BaSrCu2S2F2 [P4mm], +1.2% shear strain between [110] and [001] | DD-r2SCANH | calculated minimum direct energy gap 3.485 eV